First-principles data

We ran r²SCAN on r²SCAN+rVV10 geometries on a Cl atom (bonded to 3 Ru of the surface) of reacted SiCl2 (split into ClSi (on Ru) and Cl (on Ru)) on Ru(0001) (clean surface) (0.99 nm⁻² coverage) (remark: other products may be lower) and found that its net Bader charge of the chlorine atom in the ground state is -0.46 e, its Bader charge on Cl in the core-hole state, including the charge of the hole is -0.03 e and its adsorbate Bader electron gain in the core-hole state (overstates charge transfer) is 0.61.
We ran r²SCAN on r²SCAN+rVV10 geometries on a Cl atom (bonded to Ta, and to Zn of the surface) of intact adsorbed TaCl5 on amorphous InGaZnO₄ bearing 6.9 OH groups per square nanometer (0.86 nm⁻² coverage) (remark: one small patch, and a learned potential made the glass; the surface is metastable, as it has a lower form; at best metastable, as a reacted form is lower; a bond of the surface opens) and found that its net Bader charge of the chlorine atom in the ground state is -0.65 e, its Bader charge on Cl in the core-hole state, including the charge of the hole is 0.01 e and its adsorbate Bader electron gain in the core-hole state (overstates charge transfer) is 0.20.